formula, case, theory, remark, "highest occupied level relative to that of the polar Pca2_1 film, aligned at the anions [eV]", "CBM relative to the polar Pca21 film's CBM, anion-aligned [eV]"
"tetragonal (P42/nmc) phase of Hf₀.₅Zr₀.₅O₂ doped with Gd on 12.5% of cation sites, with 3.12% of the O sites vacant for charge compensation", "clamped to the polar phase's (001) plane at -2% biaxial strain, in its own lowest orientation, one quasi-random Hf14Zr14Gd4O62 cell", HSE06 on r2SCAN+rVV10 geometries, "not checked against measurements; the tetragonal cell is distorted, and is tetragonal only on average; nearer to cubic than to tetragonal; 4f levels left out", 0.06, 0.20
"vacancy-compensated In-doped HfO₂ in the antipolar Pbca structure, 6.25% In on cation sites, 1.56% V_O on O sites", "clamped to the polar phase's (001) plane at 0% biaxial strain, in its own lowest orientation, one quasi-random Hf30In2O63 cell", HSE06 on r2SCAN+rVV10 geometries, not checked against measurements, -0.11, 0.11
"P21/c ZrO₂ with 6.25% of the cations replaced by Ga, charge-balanced by O vacancies at 1.56% site concentration", "clamped to the polar phase's (001) plane at +3% biaxial strain, in its own lowest orientation, one quasi-random Zr30Ga2O63 cell", HSE06 on r2SCAN+rVV10 geometries, not checked against measurements; the polar phase is strongly distorted, 0.00, 0.26